Computed values

Compound	System	Functional	Δμ_⊥ per cell after the step vs. the surface before it (positive outward, any gas product removed) [e Å]
H/Si(110)	reaction GeH3SiH3(g) + H* → GeH3* + SiH4(g) (exchange with a surface group; the molecule's Ge atom gives one of its own H atoms to the leaving group, and takes the surface's) at a surface Si atom, 1.25 nm² cell	r2SCAN+rVV10	-0.02